Computed values

formula & space group & functional & remark & energy of mixing from Au and Pd in the Im-3m structure [meV/atom] \\
\hline
PdAu3 & Fm-3m & MS2 & doubtful: it includes the strain energy of another functional's geometry & -68.53 \\